crystal	system	method	remark	cation–anion polar displacement along the film normal in cation plane 1 [Å]	cation–anion polar displacement along the film normal in cation plane 2 [Å]	cation–anion polar displacement along the film normal in cation plane 3 [Å]	cation–anion polar displacement along the film normal in cation plane 4 [Å]	cation–anion polar displacement along the film normal in cation plane 5 [Å]	cation–anion polar displacement along the film normal in cation plane 6 [Å]
capacitor at V = 0 (film: wurtzite GaN (0001), both electrodes: VN (111) with N termination)	8 cation layers thick, VN (NaCl structure) strained to the film's in-plane lattice, single-domain state, abrupt interfaces, layer 1 on the negative bound-charge side	r2SCAN+rVV10	not checked against measurements; an electrode reconstructed	0.65	0.64	0.64	0.64	0.64	0.64
capacitor at V = 0 (film: wurtzite Al₀.₆₇Sc₀.₃₃N (0001), both electrodes: TiN (111) with Ti termination)	8 cation planes thick, ordered alloy with zigzag chains of the rarer cation, rock-salt TiN strained to fit the film, abrupt single-domain model, with Ta in place of the metal of the electrode's first plane at its top interface, polarized away from the top interface, planes counted from the interface that the polarization points away from	r2SCAN+rVV10	not checked against measurements; the electrode is strained by up to 5.6%; an electrode reconstructed	0.61	0.52	0.53	0.54	0.54	0.54
w-GaN(0001) capacitor with SrO-terminated SrVO₃(001) electrodes under short-circuit boundary conditions	8 cation planes thick, cubic perovskite SrVO3 strained to fit the film, abrupt single-domain model, planes counted from the interface that the polarization points away from	r2SCAN+rVV10	not checked against measurements; an electrode reconstructed	0.64	0.59	0.59	0.59	0.59	0.59